DFT results

* MoO2Br2(ads) on Si-terminated t-MoSi2(112) (I precoverage = 5.6 nm⁻²), 1.24 nm² cell: rev-vdW-DF2 (remark: the surface itself rearranges; the layer rearranges into a higher form than its reference, and a lower one may exist; the search may have missed a lower arrangement of the layer) Mo-O bond length within the adsorbate 2.03 Å